Calculations on the Ba-Al-Sn compound Ba3AlSn3 in C2/m with r2SCAN yield a Ba 5p orbital occupancy per atom of 6.0, a centroid of the occupied Ba 5p PDOS (EF = 0) of -14.17 eV, an Al 3p orbital occupancy per atom of 2.3, a centroid of the occupied Al 3p PDOS (EF = 0) of -3.09 eV, a Sn 5s orbital occupancy per atom of 1.6 and a centroid of the occupied Sn 5s PDOS (EF = 0) of -7.14 eV.
With r2SCAN+rVV10, we obtain for C13H20Cl2N2Ru in Cc an average electron effective mass of 5.70 m_e.
With r2SCAN+rVV10 shifted to the HSE06 gap, we obtain for Bi2Se2S in Pnma a real part of the refractive index for E ∥ a at 589 nm of 4.74, a n (E ∥ b, λ = 589 nm) of 5.34 and a n (E ∥ c, λ = 589 nm) of 5.30.
With r2SCAN, we obtain for the Ti-Cu-Zn compound Ti4CuZn3 in P4/mmm a logarithmic volume derivative of the magnetic moment of 0.84 and a B of 120 GPa.
Calculations on the Sr-Ca-Mg compound Sr4Ca8Mg in C2/m with r2SCAN yield an average Sr Bader charge of 0.90 e, an average Ca Bader charge of -0.13 e and an average Mg Bader charge of -2.55 e.
With r2SCAN shifted to the HSE06 gap, we obtain for strontium actinium tantalum nitride (Sr2AcTaN4) in Pmn21 a long-wavelength index of refraction of 2.29, an optical dielectric constant of 5.26, a refractive index at a wavelength of 589 nm of 2.41, a static electronic birefringence of 0.036, a birefringence at 589 nm of 0.055 and a direct absorption onset at α = 1 μm⁻¹ of 3.19 eV.
Calculations on Sc6Ru5Sn in Immm with r2SCAN yield a shear elastic modulus of 63.6 GPa, a Young's modulus of 166 GPa, a Poisson's coefficient ν of 0.30, a density of 7.21 g/cm3, a B of 139 GPa and a universal elastic anisotropy index of 0.07.
With r2SCAN+U, we obtain for lithium copper oxide (LiCu2O2) in Pnma a Cu 3d orbital occupancy per atom of 9.5, an occupied Cu 3d band center relative to the valence band maximum of -3.52 eV, an O 2p orbital occupancy per atom of 5.2 and an occupied O 2p band center relative to the valence band maximum of -3.78 eV.
Calculations on Hf4ON in I41md with r2SCAN yield a main component Vzz of the EFG tensor at O of 1.65 ×10²¹ V/m², an asymmetry parameter of the electric field gradient at O of 0.38, an O quadrupolar coupling constant CQ (absolute value) of 1.02 MHz, a maximum oxygen nuclear quadrupole resonance (NQR) frequency of 0.298 MHz, a main component Vzz of the EFG tensor at N of 0.85 ×10²¹ V/m² and an asymmetry parameter of the electric field gradient at N of 0.05.
Calculations on platinum zinc boride (Pt6Zn2B) in Fm-3m with r2SCAN yield an imaginary part of the interband dielectric function at 0.5 eV of 29, an imaginary part of the interband dielectric function at 0.75 eV of 28, an imaginary part of the interband dielectric function at 1 eV of 23, an imaginary part of the interband dielectric function at 1.25 eV of 39, an imaginary part of the interband dielectric function at 1.5 eV of 52 and an imaginary part of the interband dielectric function at 2 eV of 33.
With r2SCAN+rVV10, we obtain for nickel zirconium telluride (Ni2ZrTe3) in P21/m a DOS(EF) of 0.69 per eV per atom.
With r2SCAN, we obtain for the Ba-Ag-Sn compound Ba4Ag3Sn in Pmm2 a shear elastic modulus of 12.0 GPa, a Young's modulus of 30.9 GPa, a Poisson's coefficient ν of 0.29, a density of 5.49 g/cm3, a B of 24.3 GPa and a universal elastic anisotropy index of 0.14.
With r2SCAN+rVV10, we obtain for C2H10CeCl3O3 in P-1 a stiffness coefficient c11 of 36.9 GPa, a stiffness coefficient c12 of 15.5 GPa, a stiffness coefficient c13 of 12.7 GPa, a stiffness coefficient c22 of 56.0 GPa, a stiffness coefficient c23 of 13.9 GPa and a stiffness coefficient c33 of 29.9 GPa.
With r2SCAN, we obtain for the Mg-In compound Mg15In in P-6m2 a CIELAB lightness L* of 96, a color coordinate a* of 0.00, a CIELAB b* of 0.00 and a CIELAB chroma of 0.00.
With r2SCAN, we obtain for the Zr-Ti-Mo-Rh compound ZrTiMoRh in P4mm an unscreened plasma frequency of 4.45 eV, a root mean square (RMS) electron velocity on the Fermi surface of 3.82 ×10⁵ m/s, a ρλ of 10.9 ×10⁻¹⁶ Ω m², a lowest free-carrier plasma energy of 4.16 eV, a largest principal plasma frequency of 4.59 eV and a product of bulk resistivity and mean free path (ρ0λ) along the optimal axis of 10.0 ×10⁻¹⁶ Ω m².
With r2SCAN, we obtain for the Fe-Pd-Pt compound Fe4PdPt5 in P4/mmm a formation energy of -0.31 eV/atom.